{"compound": "the gas-phase dissociative ionization e⁻ + WO2Me2 → WO2Me + CH3⁺ + 2 e⁻", "method": "ωB97M-V//ωB97X-D3(BJ)", "remark": "not checked against measurements", "thermochemical threshold at 0 K [eV]": 13.28}
{"compound": "AlN(10-10) with one OH adsorbed at each top-layer Al site and one H at each top-layer N site", "system": "Cl atom (in Cl3Si; bonded to Si; one of 3 alike) of reacted SiCl4 (split into Cl3Si (on O) and Cl (with no bond to the surface)), coverage 1.08 per nm²", "method": "r2SCAN ΔSCF on r2SCAN+rVV10 geometries", "remark": "not checked against measurements; the surface is metastable, as it has a lower form; other products may be lower", "Cl 2p3/2 binding energy minus that of Cl bonded to Si in gaseous SiCl4 [eV]": -2.19, "initial-state component of the Cl 2p3/2 binding energy shift with respect to Cl bound to Si in gaseous SiCl4 [eV]": -1.28, "final-state contribution to the Cl 2p3/2 core-level shift relative to Cl bonded to Si in gas-phase SiCl4 [eV]": -0.91}
{"compound": "GaF3(01-12) at its fivefold site", "system": "reaction Ga(OCH3)* + F* + CH3OH(g) → Ga(OCH3)2* + HF(g) at a top Ga atom (originally bonded to 5 F), 2.01 nm² cell", "method": "HSE06-D3(BJ)//r2SCAN+rVV10", "remark": "not checked against measurements; a state may be metastable", "energy change on ligand uptake [eV]": 0.26}
{"compound": "reaction MoOCl4(g) + 2 CH3OH(g) → Mo(s) + 2 HCHO(g) + 1/2 O2(g) + 4 HCl(g)", "method": "ωB97M-V with measured sublimation enthalpies", "remark": "this method missed its lab check", "ΔH_rxn(298 K) [eV]": 3.21}
{"compound": "6-atom Ta cluster on the unpassivated (001) surface of β-Mo2N-type tetragonal W2N", "system": "lowest heaped or upright form", "method": "PBEsol", "remark": "the surface is metastable, as it has a lower form", "minimum Ta–Ta distance within the cluster [Å]": 2.52, "shortest distance to a surface N atom [Å]": 2.03, "Σq_Bader over the cluster atoms [e]": 1.91, "μ_spin(cluster), Hirshfeld [Bohr magnetons]": 0.0, "E_adh, frozen free-cluster reference (positive = bound) [eV]": 25.02}
{"compound": "gas-phase reaction ZnMe2(py) → ZnMe2 + pyridine", "system": "py: pyridine", "method": "PBE0-D3(BJ)", "remark": "not checked against measurements", "bond strength as the dissociation enthalpy at T = 298 K [kJ mol⁻¹]": 37.4, "reaction entropy at 298 K and 1 bar [J/(mol K)]": 148}
{"compound": "amorphous Si3N4 with 4.3×10¹⁴ cm⁻² NH2 and 4.3×10¹⁴ cm⁻² NH", "system": "dicarbonyl(cyclopentadienyl)cobalt adsorbed, 1.16 nm² cell", "method": "optB88-vdW//r2SCAN+rVV10", "remark": "not checked against measurements; one patch of a glass that a learned potential made; the slab has a lower form", "molecular ΔE_ads (negative for binding) [eV]": -0.81}
{"compound": "low-density a-InGaZnO4 model with ρ = 5.24 g·cm⁻³", "system": "In atom (with a share of the trapped electrons; neighbours O at 2.15, 2.18, 2.31 and 2.35 Å; nearest metal Zn at 2.64 Å; 2.8 Å from the defect) at interstitial H (charge -1; as a hydroxyl; nearest metals Ga at 2.5 Å, In at 2.8 Å, Zn at 3.1 Å, Ga at 3.2 Å and Zn at 5.4 Å)", "method": "r²SCAN", "remark": "such values missed their lab check, which had only other elements; a learned potential made the glass; it may ionize in a larger cell; metals trap two of the electrons, and in HSE06 such forms are almost never as stable as charge +1; includes a lasting rearrangement of the glass", "quadrupole coupling constant C_Q of ¹¹⁵In [MHz]": 278, "quadrupole asymmetry parameter η": 0.71}